DFT results

| compound | space group | case | method | result |
|---|---|---|---|---|
| ZnInAlSe3S | P1 | - | DD-RSH-CAM | calculated bandgap energy 3.1 eV |
| AgTlGeH6 | P312 | - | DFT (PBEsol) | formation energy per atom 0.4 eV/atom |
| ScZn3GaS6 | R3m | - | MACE-MPA-0 (machine-learned potential) | B0 62 GPa |
| Ta2NbRu | P4/mmm | -2.25% biaxial strain parallel to (100), zero out-of-plane strain | hybrid DFT (HSE06) | N(E) within ~0.2 eV of EF 0.370 states/eV per atom; Fermi velocity averaged over the Fermi surface 7.072 10⁵ m/s; energy difference ΔE with respect to the unstrained lattice 30.11 meV atom⁻¹; mean in-plane normal stress in the tension-positive convention -13.82 GPa |
| ScInS3 | P21/m | uniaxially strained by +1.5% along [010] | rVV10 | average volume per atom 25 Å³ per atom |
| Mg2Zn3O5 | I4/mmm | +2% biaxial strain in the (001) plane | PET-OMAD-S+D3(BJ) (machine-learned potential) | lattice thermal conductivity (κxx + κyy + κzz)/3 at 300 K 8.994 W/(m·K); phonon thermal conductivity κph in the plane normal to c at 300 K 9.283 W/(m·K); direction-averaged lattice contribution to the thermal conductivity at 300 K with every element isotopically pure 9.089 W/(m·K) |
| KCuSe | P63/mmc | - | DFT (r2SCAN) | formation energy per atom -0.8 eV/atom |
| VCu2 | Cmcm | - | BLYP | N(E) within ~0.2 eV of EF 0.798 states/eV per atom |